Computed values

According to rigid-ion Morse (force field), Ba2 O6 Sn1 Zr1 (P4/mmm, #123) has a Voigt–Reuss–Hill shear modulus of 99.11 GPa, a VRH-averaged elastic modulus E of 248.2 GPa, an elastic modulus C11 of 325.0 GPa, an elastic modulus C12 of 88.81 GPa, an elastic modulus C13 of 90.37 GPa and an elastic modulus C33 of 315.0 GPa.
At the MACE-MPA-0 (machine-learned potential) level, Cu1 H2 O4 Si1 (Pm, #6) shows a Voigt–Reuss–Hill shear modulus of 56.03 GPa, a VRH-averaged elastic modulus E of 135.2 GPa, a Poisson's ratio (Voigt–Reuss–Hill average) of 0.207, a v_L (polycrystal) of 6.069 km/s, a v_t (polycrystal) of 3.691 km/s and a Debye temperature derived from elastic moduli of 608.1 K.
At the PBEsol level, antiperovskite Ca3BiN (Pm-3m, #221) shows a Voigt–Reuss–Hill shear modulus of 50.81 GPa, a VRH-averaged elastic modulus E of 118.4 GPa, an elastic modulus C11 of 125.7 GPa, an elastic modulus C12 of 25.61 GPa and an elastic modulus C44 of 51.33 GPa.
According to PET-OMAD-S (machine-learned potential), Ag6 Ir1 Rh1 (P-6m2, #187) has a Voigt–Reuss–Hill shear modulus of 50.42 GPa, a VRH-averaged elastic modulus E of 135.8 GPa, an elastic modulus C11 of 216.0 GPa, an elastic modulus C12 of 128.3 GPa, an elastic modulus C13 of 96.56 GPa and an elastic modulus C33 of 255.6 GPa.